{"formula": "Ag4Cd5Al", "sg": "P4/mmm, No. 123", "xc": "MACE-MPA-0 (machine-learned potential)", "elastic modulus C44 [GPa]": 8.67, "ν_VRH": 0.411, "longitudinal wave speed cL in a polycrystal [km/s]": 2.941, "transverse elastic wave velocity in the polycrystal [km/s]": 1.143, "θD^el [K]": 143.0}
{"formula": "NiAgPd2Al2", "sg": "P3m1, No. 156", "xc": "MACE-MPA-0 (machine-learned potential)", "elastic modulus C44 [GPa]": 35.74, "ν_VRH": 0.375, "longitudinal wave speed cL in a polycrystal [km/s]": 4.719, "transverse elastic wave velocity in the polycrystal [km/s]": 2.112, "θD^el [K]": 290.9}
{"formula": "RbFeF6", "sg": "R-3m", "case": "on the lattice of RbRuF6", "xc": "r²SCAN", "elastic modulus C44 [GPa]": 3.40, "maximum local spin moment [Bohr magnetons]": 2.513}
{"formula": "Ba2SbBr", "sg": "R-3m, No. 166", "xc": "SevenNet-l3i5 (machine-learned potential)", "elastic modulus C44 [GPa]": 16.49, "ν_VRH": 0.350, "longitudinal wave speed cL in a polycrystal [km/s]": 2.929, "transverse elastic wave velocity in the polycrystal [km/s]": 1.408, "θD^el [K]": 136.4}
{"formula": "Y4InTe2S", "sg": "I4/mmm, No. 139", "xc": "PET-OMat-S (machine-learned potential)", "elastic modulus C44 [GPa]": 16.07, "ν_VRH": 0.295, "longitudinal wave speed cL in a polycrystal [km/s]": 4.252, "transverse elastic wave velocity in the polycrystal [km/s]": 2.292, "θD^el [K]": 251.9}
{"formula": "LaCdGa", "sg": "P63/mmc, No. 194", "xc": "PET-OMat-S (machine-learned potential)", "elastic modulus C44 [GPa]": 34.08, "ν_VRH": 0.246, "longitudinal wave speed cL in a polycrystal [km/s]": 3.747, "transverse elastic wave velocity in the polycrystal [km/s]": 2.175, "θD^el [K]": 243.3}
{"formula": "CdZrN2", "sg": "I41/amd", "xc": "GGA-PBEsol", "elastic modulus C44 [GPa]": 93.84, "transverse elastic wave velocity in the polycrystal [km/s]": 3.343, "θD^el [K]": 475.9}
{"formula": "TiSiSe", "sg": "P4/nmm", "xc": "PET-OMAD-S (machine-learned potential)", "elastic modulus C44 [GPa]": 86.27, "ν_VRH": 0.226, "longitudinal wave speed cL in a polycrystal [km/s]": 6.384, "transverse elastic wave velocity in the polycrystal [km/s]": 3.799, "θD^el [K]": 499.9}
{"formula": "Ti5Co4Cu", "sg": "P4/mmm, No. 123", "xc": "EAM (force field)", "elastic modulus C44 [GPa]": 88.08, "ν_VRH": 0.387}
{"formula": "Sc3YSe3S3", "sg": "R3, No. 146", "xc": "MACE-MPA-0 (machine-learned potential)", "elastic modulus C44 [GPa]": 33.96, "ν_VRH": 0.309, "longitudinal wave speed cL in a polycrystal [km/s]": 5.188, "transverse elastic wave velocity in the polycrystal [km/s]": 2.727, "θD^el [K]": 315.3}
{"formula": "Ca6Fe2O", "sg": "Fm-3m, No. 225", "xc": "GGA-PBEsol", "elastic modulus C44 [GPa]": 23.38, "maximum local spin moment [Bohr magnetons]": 2.887, "ν_VRH": 0.313, "longitudinal wave speed cL in a polycrystal [km/s]": 4.414, "transverse elastic wave velocity in the polycrystal [km/s]": 2.304, "θD^el [K]": 262.6}
{"formula": "Cr4Cd2CAs", "sg": "P-3m1, No. 164", "xc": "PET-OMat-S (machine-learned potential)", "remark": "not the ground state; doubtful: it relaxed to a cell whose proportions differ from the given one's by over 8%", "elastic modulus C44 [GPa]": 48.95, "ν_VRH": 0.215, "longitudinal wave speed cL in a polycrystal [km/s]": 4.198, "transverse elastic wave velocity in the polycrystal [km/s]": 2.528, "θD^el [K]": 337.4}
{"formula": "NbW2CrN2", "sg": "P4mm, No. 99", "xc": "MACE-MPA-0 (machine-learned potential)", "elastic modulus C44 [GPa]": 91.91, "ν_VRH": 0.348, "longitudinal wave speed cL in a polycrystal [km/s]": 5.983, "transverse elastic wave velocity in the polycrystal [km/s]": 2.886, "θD^el [K]": 427.0}
{"formula": "BaPbTa2O6", "sg": "P4/mmm", "xc": "MACE-MPA-0 (machine-learned potential)", "elastic modulus C44 [GPa]": 50.99, "ν_VRH": 0.327, "longitudinal wave speed cL in a polycrystal [km/s]": 5.219, "transverse elastic wave velocity in the polycrystal [km/s]": 2.645, "θD^el [K]": 366.5}
{"formula": "RuNi2Cu2Al5", "sg": "P4mm, No. 99", "xc": "PET-OMat-S (machine-learned potential)", "elastic modulus C44 [GPa]": 98.99, "ν_VRH": 0.288, "longitudinal wave speed cL in a polycrystal [km/s]": 6.242, "transverse elastic wave velocity in the polycrystal [km/s]": 3.409, "θD^el [K]": 483.2}
{"formula": "Ce2HfN2S2", "sg": "I4/mmm, No. 139", "xc": "MACE-MPA-0 (machine-learned potential)", "elastic modulus C44 [GPa]": 45.05, "ν_VRH": 0.227, "longitudinal wave speed cL in a polycrystal [km/s]": 5.090, "transverse elastic wave velocity in the polycrystal [km/s]": 3.024, "θD^el [K]": 380.2}
{"formula": "SrZrTeO6", "sg": "P312", "xc": "MACE-MPA-0 (machine-learned potential)", "elastic modulus C44 [GPa]": 32.83, "ν_VRH": 0.293, "longitudinal wave speed cL in a polycrystal [km/s]": 5.359, "transverse elastic wave velocity in the polycrystal [km/s]": 2.898, "θD^el [K]": 385.5}
{"formula": "wurtzite CdO", "case": "B4-type starting model", "xc": "DFT-LDA", "elastic modulus C44 [GPa]": 17.61, "ν_VRH": 0.436, "longitudinal wave speed cL in a polycrystal [km/s]": 4.396, "transverse elastic wave velocity in the polycrystal [km/s]": 1.482, "θD^el [K]": 201.6, "measured": "CdO (cubic, Fm-3m): Debye temperature = 415 K"}
{"formula": "CoInSn", "sg": "F-43m, No. 216", "xc": "GGA-PBEsol", "elastic modulus C44 [GPa]": 41.87, "ν_VRH": 0.312, "longitudinal wave speed cL in a polycrystal [km/s]": 4.432, "transverse elastic wave velocity in the polycrystal [km/s]": 2.318, "θD^el [K]": 289.8}
{"formula": "Li3Tl", "sg": "Fm-3m, No. 225", "xc": "r²SCAN", "elastic modulus C44 [GPa]": 27.35, "ν_VRH": 0.256}
{"formula": "Zr6C", "sg": "P-31m, No. 162", "xc": "MACE-MPA-0 (machine-learned potential)", "elastic modulus C44 [GPa]": 28.59, "ν_VRH": 0.348, "longitudinal wave speed cL in a polycrystal [km/s]": 4.666, "transverse elastic wave velocity in the polycrystal [km/s]": 2.253, "θD^el [K]": 274.0}
{"formula": "CaFeNiSi2", "sg": "I-4m2, No. 119", "xc": "HSE", "elastic modulus C44 [GPa]": 91.26, "ν_VRH": 0.191, "longitudinal wave speed cL in a polycrystal [km/s]": 7.128, "transverse elastic wave velocity in the polycrystal [km/s]": 4.407, "θD^el [K]": 588.3}
{"formula": "Rh5CuGa4", "sg": "P4/mmm, No. 123", "xc": "PET-OMat-S (machine-learned potential)", "elastic modulus C44 [GPa]": 74.18, "ν_VRH": 0.324, "longitudinal wave speed cL in a polycrystal [km/s]": 5.154, "transverse elastic wave velocity in the polycrystal [km/s]": 2.632, "θD^el [K]": 365.9}
{"formula": "MgNiC2", "sg": "P4/nmm, No. 129", "xc": "HSE", "elastic modulus C44 [GPa]": 46.79, "ν_VRH": 0.308, "longitudinal wave speed cL in a polycrystal [km/s]": 7.395, "transverse elastic wave velocity in the polycrystal [km/s]": 3.894, "θD^el [K]": 596.8}